Calculated properties

| crystal | space group | case | method | change in cell volume [%] |
|---|---|---|---|---|
| ZrHfO4 | P-4m2 | at 12 GPa | GGA-PBE | -5.869 |
| BaMnSb2 | I4/mmm | at 2 GPa | GGA-PBEsol | -4.145 |
| Li2BiNbO6 | R-3 | at 6 GPa | GGA-PBE | -4.453 |
| Ca2FeMoBi4 | P-4m2 | at 3 GPa | GGA-PBE | -5.534 |
| Ti4Mo2CN | P-3m1 | at 8 GPa | GGA-PBE | -3.902 |
| W2Se3Te | P3m1 | at 2 GPa | rev-vdW-DF2 | -3.964 |
| Sr2ZrHfO6 | P4/mmm | at 8 GPa | r²SCAN | -4.132 |
| Co3NiCu3Zn | P-6m2 | at 8 GPa | GGA-PBEsol | -3.709 |